According to HSE, an O vacancy near the interface of orthorhombic Hf0.5Zr0.5O2(100) on amorphous SiO2 (2-coordinated site (all Si) in amorphous SiO2, 5.8 Å away from interface 2) (remark: one site in one model; shallow levels aren't counted) has a stable charge with the Fermi level at the VBM of orthorhombic Hf0.5Zr0.5O2 of 2 e and a stable charge with the Fermi level at the CBM of orthorhombic Hf0.5Zr0.5O2 of 0.00 e.